{"compound": "MnPd4Cu3Ni", "space_group": "Fmm2", "method": "HSE", "remark": "doubtful: it includes the strain energy of another functional's geometry", "mixing energy relative to MnPd4Cu4 and MnPd4Ni4 in the I4/mmm structure [meV per atom]": 0.794}